First-principles data

Mn1 Re1 V2 in Fm$\bar{3}$m, no. 225 was studied in DFT-r2SCAN, where its formation energy equals -0.31 eV/atom.